Calculated properties

Interstitial N in ThNBr (P4/nmm) (in the growth that favours it most) was studied in r2SCAN+rVV10 with HSE06 band edges, where its charge-state +5 formation energy (EF at the VB maximum) equals -0.06 eV, its charge-state +4 formation energy (EF at the VB maximum) equals 0.17 eV and its charge-state +3 formation energy (EF at the VB maximum) equals 0.37 eV.
Within r2SCAN with HSE06 band edges, an O-on-N antisite defect (ON) in AlZnON (Pmc2_1, No. 26) (reservoirs: phases into which the host would decompose) is found to have a charge-state +1 formation energy (EF at the VB maximum) of -1.60 eV and a charge-state 0 formation energy (EF at the VB maximum) of 1.80 eV.
A La-on-Ba antisite defect (LaBa) in Ruddlesden–Popper In2La2BaO7 (at the chemical potential limit most favorable to the defect) was studied in r2SCAN with HSE06 band edges, where its charge-state +1 formation energy (EF at the VB maximum) equals -1.90 eV and its charge-state 0 formation energy (EF at the VB maximum) equals 2.17 eV.
W vacancy in Bi2W2O9 (Pbcn) (in the growth that favours it most) was studied in r2SCAN with HSE06 band edges, where its charge-state +1 formation energy (EF at the VB maximum) equals 6.38 eV, its charge-state -1 formation energy (EF at the VB maximum) equals 8.56 eV and its charge-state -3 formation energy (EF at the VB maximum) equals 12.35 eV.
A W dopant on a Ta site (WTa) in TaCoSr2O6 (Fm-3m, No. 225) (at the chemical potential limit most favorable to the defect) was studied in r2SCAN with HSE06 band edges (remark: further charges may be stable), where its charge-state +1 formation energy (EF at the VB maximum) equals -2.12 eV and its charge-state 0 formation energy (EF at the VB maximum) equals 1.15 eV.
La on Ba's site in BaPdTeO6 (P312) (in equilibrium with the phases into which the crystal would decompose) was studied in r2SCAN with HSE06 band edges (remark: further charges may be stable), where its charge-state +1 formation energy (EF at the VB maximum) equals -1.47 eV and its charge-state 0 formation energy (EF at the VB maximum) equals 0.80 eV.
V on Cu's site in CuAlTe2 (I-42d) (in the growth that favours it most) was studied in r2SCAN+rVV10 with HSE06 band edges, where its charge-state -2 formation energy (EF at the VB maximum) equals 6.83 eV.
A Cl dopant on an O site (ClO) in Y2Ba2O5 (C2/m, No. 12) (under growth conditions most conducive to the defect, on the 2a site at (0, 0, 0)) was studied in r2SCAN with HSE06 band edges (remark: further charges may be stable), where its charge-state +1 formation energy (EF at the VB maximum) equals -1.50 eV.
Within r2SCAN with HSE06 band edges, a Nb-site vacancy (VNb) in Nb2ZrZnO8 (P2, No. 3) (Wyckoff 1d, x = 0.5, y = 0.89, z = 0.5, most favourable chemical potentials for this defect) (remark: further charges may be stable) is found to have a charge-state -4 formation energy (EF at the VB maximum) of 15.48 eV.
Sb on Sm's site in Sr2SmSbO6 (P21/c) (in the growth that favours it most) was studied in r2SCAN with HSE06 band edges (remark: further charges may be stable), where its charge-state 0 formation energy (EF at the VB maximum) equals 1.24 eV.
Within r2SCAN with HSE06 band edges, Gd on Sr's site in rock-salt SrO (Fm-3m) (in the growth that favours it most) (remark: further charges may be stable) is found to have a charge-state +1 formation energy (EF at the VB maximum) of -4.00 eV and a charge-state 0 formation energy (EF at the VB maximum) of 0.77 eV.
A Mg-on-Cd antisite defect (MgCd) in Cd3MgO4 (P-43m, No. 215) (at the chemical potential limit most favorable to the defect) was studied in r2SCAN with HSE06 band edges, where its charge-state +1 formation energy (EF at the VB maximum) equals 0.12 eV and its charge-state 0 formation energy (EF at the VB maximum) equals 0.20 eV.
Within r2SCAN with HSE06 band edges, a Zr-on-Ge antisite defect (ZrGe) in ZrK2Ge2O7 (C2/c, No. 15) (at the chemical potential limit most favorable to the defect) is found to have a charge-state +2 formation energy (EF at the VB maximum) of 0.52 eV, a charge-state +1 formation energy (EF at the VB maximum) of -0.41 eV, a charge-state 0 formation energy (EF at the VB maximum) of 0.89 eV and a charge-state -2 formation energy (EF at the VB maximum) of 10.65 eV.
N on O's site in Ca2HfO4 (Pbam) (site 4g at 0.23 0.04 0, in the growth that favours it most) was studied in r2SCAN with HSE06 band edges, where its charge-state +2 formation energy (EF at the VB maximum) equals 0.20 eV.
Ba on Zr's site in BaZrN2 (P4/nmm) (in the growth that favours it most) was studied in r2SCAN with HSE06 band edges, where its charge-state -1 formation energy (EF at the VB maximum) equals 3.46 eV and its charge-state -2 formation energy (EF at the VB maximum) equals 4.89 eV.
Within r2SCAN with HSE06 band edges, a Ga-on-Te antisite defect (GaTe) in GaBiTeO6 (P312, No. 149) (at the chemical potential limit most favorable to the defect) is found to have a charge-state -2 formation energy (EF at the VB maximum) of 5.50 eV and a charge-state -3 formation energy (EF at the VB maximum) of 6.14 eV.